First-principles data

compound & system & method & remark & ε(+4/+3) relative to the valence band maximum of bixbyite In$_2$O$_3$ [eV] \\
\hline
N on O's site near the interface of amorphous Al2O3 on bixbyite In2O3(001) & 2.5 Å into the bixbyite In2O3 from interface 1 & HSE06 hybrid DFT & one site in one model; a metastable level; includes a wider rearrangement of the stack; an unsure charge correction; this method missed its lab check & 2.18 \\